Computed values

| Formula | Case | Method | Remark | Molybdenum 3d5/2 electron binding energy below the Fermi level after calibration against a single experimental peak [eV] | Mo 3d5/2 binding energy shift relative to the substrate peak [eV] |
|---|---|---|---|---|---|
| adsorbate-free Mo (110) facet | surface Mo atom (bonded to 10 Mo, and to 2 Si of the adsorbate; 0.1 Å above the adsorbate-free surface's top heavy atom) beside intact adsorbed Si2H6, coverage 0.89 per nm² | RPBE ΔSCF on r2SCAN+rVV10 geometries | its lab check passed, but had no case like this; partly dissociated, with a bond stretched by over 18%; at best metastable, as a reacted form is lower | 227.66 | -0.24 |